Calculated properties

1. InGaSTe (P1): HISS computed energy gap 1.55 eV
2. CuCoHfSi$_{2}$ (I-4m2, no. 119), keeping the HfRhCuSi$_{2}$ lattice: DFT-PBEsol computed energy gap 0.00 eV
3. Ge$_{2}$STe$_{3}$ (Cm, no. 8): DFT (r2SCAN) computed energy gap 0.23 eV
4. AlAg$_{8}$ (I4/mmm, no. 139), under biaxial strain of -1.5% in the (110) plane: DFT-PBEsol computed energy gap 0.00 eV
5. Ga6AlAsSb6 (Imm2), +1% uniaxial strain along [100]: hybrid DFT (HSE06) computed energy gap 0.91 eV
6. ZnLiRbS$_{2}$ (C2/c, no. 15), under biaxial strain of +4.5% in the (100) plane: HISS computed energy gap 3.96 eV
7. ZnHg$_{2}$Pb$_{2}$S$_{5}$ (I-4m2, no. 119): DFT (r2SCAN) computed energy gap 1.05 eV
8. Ir$_{4}$FeGe$_{3}$ (P4/mmm, no. 123): HSEsol computed energy gap 0.00 eV